First-principles data

| Crystal | Space group | System | Functional | Calculated VBM–CBM gap [eV] |
|---|---|---|---|---|
| In₂B₂Al₃As₇ | R3m, No. 160 | (0001)-plane biaxial strain: -1% | LDA | 0.0 |
| InPd₆Gd₂ | P3̄m1, No. 164 | under uniaxial strain of +1.5% in the [0001] direction, other dimensions fixed | HSE06 | 0.0 |
| InAlB2P4 | P3m1 | -4.5% biaxial strain in the (0001) plane | HSE06 | 0.0 |
| Sr₂GeF₈ | C2/m, No. 12 | - | M08-HX | 10.9 |
| Ga7AlTe3Se5 | P3m1 | - | rev-vdW-DF2 | 0.4 |
| Al₃FePt₂Hf₃ | P6̄2m, No. 189 | - | HSE06 | 0.0 |
| ReKF₆ | Fm3̄m, No. 225 | ε_[110] = +3%, uniaxial | WC | 0.0 |
| KCdCO3H | P-6m2 | - | PBEsol | 1.3 |